Computed values

Calculations on the P21/c monoclinic phase of Hf0.5Zr0.5O2 with Lu dopants at 6.25% of cation sites and charge-neutralizing O vacancies at 1.56% of sites (no applied stress, one SQS realization with cell contents Hf15Zr15Lu2O63) with r2SCAN+rVV10 yield a mean Bader charge of Lu of 2.20 e, a mean Bader charge of Hf of 2.72 e, a mean Bader charge of Zr of 2.68 e and a mean Bader charge of O of -1.35 e.

Calculations on tetragonal (P42/nmc) Hf0.5Zr0.5O2 with Lu on 12.5% of the cation sites and compensating vacancies on 3.12% of the O sites (stress-free, one quasi-random Hf14Zr14Lu4O62 cell) with r2SCAN+rVV10 yield a mean Bader charge of Lu of 2.23 e, a mean Bader charge of Hf of 2.73 e, a mean Bader charge of Zr of 2.70 e and a mean Bader charge of O of -1.37 e.

With r2SCAN+rVV10, we obtain for P42/nmc-phase Hf0.5Zr0.5O2 whose cation sites are 18.8% Lu and whose O sites are 4.69% vacant, the vacancies compensating the dopant (no applied stress, one SQS realization with cell contents Hf13Zr13Lu6O61) (remark: nearer to cubic than to tetragonal) a mean Bader charge of Lu of 2.23 e, a mean Bader charge of Hf of 2.73 e, a mean Bader charge of Zr of 2.69 e and a mean Bader charge of O of -1.37 e.

With r2SCAN+rVV10, we obtain for centrosymmetric orthorhombic (Pbcn) Hf0.5Zr0.5O2 with Lu dopants on 6.25% and Ta dopants on 6.25% of the metal sites (no applied stress, one SQS realization with cell contents Hf14Zr14Lu2Ta2O64) a mean Bader charge of Lu of 2.23 e, a mean Bader charge of Hf of 2.73 e, a mean Bader charge of Zr of 2.70 e, a mean Bader charge of Ta of 3.05 e and a mean Bader charge of O of -1.35 e.

With r2SCAN+rVV10, we obtain for P42/nmc-phase HfO2 whose cation sites are 18.8% Lu and whose O sites are 4.69% vacant, the vacancies compensating the dopant (no applied stress, one SQS realization with cell contents Hf26Lu6O61) (remark: the tetragonal cell is distorted, and is tetragonal only on average; nearer to cubic than to tetragonal) a mean Bader charge of Lu of 2.23 e, a mean Bader charge of Hf of 2.73 e and a mean Bader charge of O of -1.38 e.

Calculations on non-polar orthorhombic (Pbcn) HfO2 with Lu on 3.12% of the cation sites and Ta on 3.12% of the cation sites (stress-free, one quasi-random Hf30LuTaO64 cell) with r2SCAN+rVV10 yield a mean Bader charge of Lu of 2.23 e, a mean Bader charge of Hf of 2.74 e, a mean Bader charge of Ta of 3.06 e and a mean Bader charge of O of -1.37 e.

With r2SCAN+rVV10, we obtain for monoclinic HfO2, space group P21/c, with Lu on 6.25% and Ta on 6.25% of cation sites (no applied stress, one SQS realization with cell contents Hf28Lu2Ta2O64) a mean Bader charge of Lu of 2.21 e, a mean Bader charge of Hf of 2.72 e, a mean Bader charge of Ta of 3.04 e and a mean Bader charge of O of -1.35 e.

Calculations on the antipolar Pbca phase of ZrO2 with Lu and Nb substituted on 3.12% and 3.12% of the cation sites, respectively (no applied stress, one SQS realization with cell contents Zr30LuNbO64) with r2SCAN+rVV10 yield a mean Bader charge of Lu of 2.22 e, a mean Bader charge of Zr of 2.69 e, a mean Bader charge of Nb of 2.88 e and a mean Bader charge of O of -1.34 e.

With r2SCAN+rVV10, we obtain for tetragonal (P42/nmc) Hf0.5Zr0.5O2 with Lu on 6.25% of the cation sites and compensating vacancies on 1.56% of the O sites (clamped to the polar phase's (001) plane at +2% biaxial strain, in its own lowest orientation, one quasi-random Hf15Zr15Lu2O63 cell) (remark: the tetragonal cell is distorted, and is tetragonal only on average) a mean Bader charge of Lu of 2.22 e, a mean Bader charge of Hf of 2.71 e, a mean Bader charge of Zr of 2.68 e and a mean Bader charge of O of -1.35 e.

Calculations on vacancy-compensated Lu-doped Pca2₁ ZrO2, Lu on 6.25% of cation sites and vacancies on 1.56% of O sites (film orientation (001), 0% biaxial strain, Zr30Lu2O63 simulation cell, one quasi-random structure) with r2SCAN+rVV10 yield a mean Bader charge of Lu of 2.21 e, a mean Bader charge of Zr of 2.69 e and a mean Bader charge of O of -1.35 e.

With r2SCAN+rVV10, we obtain for polar orthorhombic (Pca21) ZrO2 with Lu on 6.25% of the cation sites and compensating vacancies on 1.56% of the O sites (stress-free, one quasi-random Zr30Lu2O63 cell) a mean Bader charge of Lu of 2.21 e, a mean Bader charge of Zr of 2.69 e and a mean Bader charge of O of -1.35 e.